Simulation summary

r2SCAN predicts that LiMn2Zn [F-43m] has a theoretical density of 5.31 g/cc, a formation energy with respect to competing phases of 73 meV/atom, a cohesive energy of 2.41 eV/atom and a density of states at the Fermi level of 0.68 per eV per atom.

r2SCAN gives orthorhombic Sr₄CaSi₂ [Pmc2₁, #26] a theoretical density of 3.01 g/cc, a formation energy with respect to competing phases of 28 meV/atom, a cohesive energy of 3.06 eV/atom and a density of states at the Fermi level of 0.13 per eV per atom.

r2SCAN gives orthorhombic ordered Sr₀.₂₅Ca₀.₇₅MnO₃ [Pmc2₁, #26] a theoretical density of 4.93 g/cc, a formation energy with respect to competing phases of 22 meV/atom and a cohesive energy of 5.36 eV/atom.

r2SCAN+rVV10 predicts that monoclinic PtIn₂GeS₅ [C2/m, #12] has a theoretical density of 5.80 g/cc, a formation energy with respect to competing phases of 109 meV/atom and a cohesive energy of 4.00 eV/atom.

r2SCAN gives orthorhombic LuSbO₄ [Pnnm, #58] (nonmagnetic calculation) a theoretical density of 7.42 g/cc and a cohesive energy of 5.57 eV/atom.

r2SCAN+U gives orthorhombic NiSc₂O₅ [Pbcn, #60] a theoretical density of 4.67 g/cc and a formation energy with respect to competing phases of 122 meV/atom.

r2SCAN predicts that cubic Rb₆MgSi₈ [Pa3̄, #205] has a theoretical density of 2.26 g/cc, a formation energy with respect to competing phases of 18 meV/atom and a cohesive energy of 3.01 eV/atom.

r2SCAN predicts that orthorhombic Zr₃TiN₅ [Cmc2₁, #36] has a theoretical density of 6.21 g/cc, a formation energy with respect to competing phases of 34 meV/atom, a cohesive energy of 6.88 eV/atom and a density of states at the Fermi level of 0.12 per eV per atom.